With LAK on r²SCAN geometries, we obtain for an O atom (bonded to 1 In, 1 Ga and 2 Zn; to 2 In, 1 Ga and 1 Zn without the defect; 3.90 Å from the defect) at an O vacancy holding two H (charge +2; as one H on metal and a hydroxyl; the missing O was bonded to 3 In; nearest metals In at 2.0 Å, In at 2.1 Å, In at 2.3 Å, Zn at 3.1 Å and In at 3.2 Å) in a-InGaZnO₄ (remark: such values missed their lab check; a learned potential made the glass) a ¹⁷O quadrupole coupling constant (C_Q) of -3.68 MHz.

Calculations on the reaction O-H* + Si2H6 → O-SiH2(SiH3)* + H2 (first ligand exchange) on hydroxylated α-cristobalite SiO₂(101) (single silanols, 4.9 OH/nm²) (slab area 1.63 nm² per cell) with transition-state theory on HSE06-D3(BJ)//r²SCAN+rVV10 with a ωB97M-V cluster correction (remark: r2SCAN+rVV10 missed its lab check on barriers) yield a log_10 r for barrier crossing from the gas phase (r in s⁻¹ per unoccupied site, p = 1 Torr, T = 100 °C) of -16.6, a log_10 r for barrier crossing from the gas phase (r in s⁻¹ per unoccupied site, p = 1 Torr, T = 200 °C) of -12.8, a log_10 r for barrier crossing from the gas phase (r in s⁻¹ per unoccupied site, p = 1 Torr, T = 300 °C) of -10.3, a log_10 r for barrier crossing from the gas phase (r in s⁻¹ per unoccupied site, p = 1 Torr, T = 400 °C) of -8.5, a log10 of the rate constant (s⁻¹) for reaction from the adsorbed state at 100 °C of -11.2 and a log10 of the rate constant (s⁻¹) for reaction from the adsorbed state at 200 °C of -6.5.